First-principles data

crystal  space group  functional  remark  result
SrCaPdAl  R3m  r2SCAN+rVV10  -  elastic constant (C11) 49.5 GPa; elastic constant (C12) 35.0 GPa; elastic constant (C13) 17.9 GPa; elastic constant (C33) 28.4 GPa; elastic constant (C44) 7.1 GPa; elastic constant (C14) 3.1 GPa
KNa2P3O6N3H3·2H2O  P-1  r2SCAN  -  elastic constant (C44) 18.3 GPa; elastic constant (C55) 14.9 GPa; elastic constant (C66) 20.3 GPa; elastic constant (C14) -2.8 GPa; elastic constant (C15) -0.5 GPa; elastic constant (C16) -6.3 GPa
MnNbO$_{4}$  P2/c  r2SCAN+U  elastically unstable  elastic constant (C44) 4.5 GPa; elastic constant (C55) 113 GPa; elastic constant (C66) -77.7 GPa; elastic constant (C15) 23.1 GPa; elastic constant (C25) 16.8 GPa; elastic constant (C35) 60.4 GPa
TiNb$_{6}$Rh$_{2}$  C2/m  r2SCAN  -  elastic constant (C46) 3.4 GPa
Hf$_{2}$ZrPd$_{4}$As$_{4}$  Pm  r2SCAN  -  elastic constant (C44) 55.5 GPa; elastic constant (C55) 50.3 GPa; elastic constant (C66) 72.6 GPa; elastic constant (C15) 3.5 GPa; elastic constant (C25) 0.4 GPa; elastic constant (C35) 6.9 GPa
SrRhO$_{3}$  Cmcm  r2SCAN  -  elastic constant (C44) 80.5 GPa; elastic constant (C55) 73.4 GPa; elastic constant (C66) 86.9 GPa
SrAs2O6  P63/mcm  r2SCAN  -  elastic constant (C11) 287 GPa; elastic constant (C12) 124 GPa; elastic constant (C13) 55.0 GPa; elastic constant (C33) 160 GPa; elastic constant (C44) 42.1 GPa
Ba$_{2}$Ga$_{3}$Al$_{4}$Sn  P$\bar{4}$m2  r2SCAN  -  elastic constant (C11) 83.2 GPa; elastic constant (C12) 43.3 GPa; elastic constant (C13) 30.8 GPa; elastic constant (C33) 105 GPa; elastic constant (C44) 52.5 GPa; elastic constant (C66) 37.1 GPa